{"formula": "Pd3Ca2O8", "sg": "R-3m", "xc": "r2SCAN", "1D u_rms(Ca) at 0 K [angstrom]": 0.045, "1D u_rms(Pd) at 0 K [angstrom]": 0.030, "1D u_rms(O) at 0 K [angstrom]": 0.052}
{"formula": "BaSrAg2Se2F2", "sg": "P4mm", "xc": "r2SCAN", "strongest IR peak position [cm-1]": 210, "band strength A of the most intense IR absorption [km/mol]": 593, "summed IR intensity ΣI_IR [km/mol]": 1880, "highest polar LO phonon frequency [cm-1]": 351}